r2SCAN ΔSCF on r2SCAN+rVV10 geometries predicts that a C atom (bonded to 3 H and O) of intact adsorbed SiMe3(OMe) on clean m-HfO2(-111) (0.76 nm⁻² coverage) (remark: not checked against measurements) has a core-level C 1s binding-energy shift (relative to C bonded to 3 H and O in gaseous SiMe3(OMe)) of -0.12 eV, an initial-state part of the C 1s shift (relative to C bonded to 3 H and O in gaseous SiMe3(OMe)) of 1.17 eV and a final-state (screening) part of the C 1s shift (relative to C bonded to 3 H and O in gaseous SiMe3(OMe)) of -1.29 eV. PBEsol ΔSCF on r2SCAN+rVV10 geometries gives a C atom (in C8H24GeO2SbSi2; bonded to 3 H and Si; one of 6 alike) of the adsorbed product of the step O-Ge(OMe)3* + Sb(SiMe3)3 → O-Ge(OMe)2(Sb(SiMe3)2)* + SiMe3(OMe) (earlier: Ge(OMe)4 binds at O-H and loses OMe as MeOH) on OH-terminated α-cristobalite SiO2(101) bearing 4.9 single Si–OH groups per square nanometer (0.61 nm⁻² coverage) (remark: not checked against measurements; the product may have lower forms; less sure, as electrons probably drifted into a level that the hole pulls down) a core-level C 1s binding-energy shift (relative to C bonded to 3 H and Si in gaseous Sb(SiMe3)3) of 0.15 eV. PBEsol ΔSCF on r2SCAN+rVV10 geometries predicts that a C atom (in C6H14O3V; bonded to 3 H and C; one of 4 alike) of the adsorbed product of the step O-H* + VO(OiPr)3 → O-VO(OiPr)2* + iPrOH on hydroxylated α-Al2O3(0001) (15.3 bridging OH/nm²) (0.73 nm⁻² coverage) (remark: not checked against measurements; the product may have lower forms) has a core-level C 1s binding-energy shift (relative to C bonded to 3 H and C in gaseous VO(OiPr)3) of -0.63 eV.